{"formula": "CdZrAg", "sg": "P63/mmc", "xc": "PET-MAD-S 1.6 (machine-learned potential)", "volume [Å³ per atom]": 20}